Computed values

We ran DFT-PBE on TiLi₃ [Pm3̄m, No. 221] and found that its density of states N(E) averaged over approximately E_F ± 0.2 eV is 1.687 states/eV per atom and its average band velocity magnitude at E_F is 1.284 10⁵ m/s. When Ag₂Cu₃Se₄ [P4̄3m, No. 215] (-1.6% biaxial strain in the (001) plane) is calculated with DFT-PBEsol (remark: doubtful), the density of states N(E) averaged over approximately E_F ± 0.2 eV is 0.717 states/eV per atom.